DFT results

- ordered Hf₀.₅Zr₀.₅O₂ [Cmmm], point defect F(O), site 4g, first coordination shell of 1 Hf and 2 Zr, d_avg = 2.10 Å: HSE (remark: a lower state may be missing; a charge may not be stable; this method missed its lab check on levels) ZPL energy for hole capture by the 0 charge state 5.11 eV, relaxation energy for hole capture in charge state 0 0.97 eV, average phonon energy for hole capture in charge state 0 79 meV, lower bound to the Huang-Rhys S factor for hole capture at a centre in charge state 0 12.3, crossing-point barrier for nonradiative multiphonon hole capture by the center in charge state 0 4.44 eV, PL band maximum ħω_max for radiative capture of a VBM hole in charge state 0 4.14 eV
- β-Si3N4(0001) with 6.0 NH2 and 6.0 NH per nm², etch step (*N)2(*NH)HfF + HF(g) → (*N)2HfF2···*NH2 (HF adding across the Hf-N back bond (to *NH); Hf in place of the reacting Si atom; the site also has a dative bond to *NH), 1.50 nm² cell: r²SCAN+rVV10 (remark: charges from the smooth valence density) total Bader charge of the gas-derived atoms at the transition state -0.04 e, q_Bader summed over the atoms from the gas (adsorbed product state) -0.27 e
- clean m-HfO₂(1̄11), surface Hf atom (bonded to 6 O, and to F of the adsorbate; 1.2 Å below the adsorbate-free surface's top heavy atom) beside reacted hexafluoroacetylacetone (enol) (split into C5HF6O2 (on Hf) and H (on O)), adsorption density 0.76 nm⁻²: PBEsol ΔSCF on r²SCAN+rVV10 geometries (remark: its lab check passed, but had no case like this; its calibration, in a metal, may not carry over; other products may be lower; less sure for a transition metal in a compound) Hf 4f7/2 binding energy (referenced to the vacuum level of the adsorbate-free surface, calibrated to one measured line) 21.50 eV
- bare NiSi(010), in the setting Pnma, whose b is the shortest axis, surface Si atom (bonded to 4 Ni and Si, and to O of the adsorbate; level with the adsorbate-free surface's top heavy atom) beside intact adsorbed H2O2, coverage 0.89 per nm²: r²SCAN on r²SCAN+rVV10 geometries (remark: the thin slab distorts; the surface is metastable, as it has a lower form; at best metastable, as a reacted form is lower) Q_Bader of Si (ground state) 0.73 e, net Bader charge of the core-ionized silicon atom, core-hole charge included 0.01 e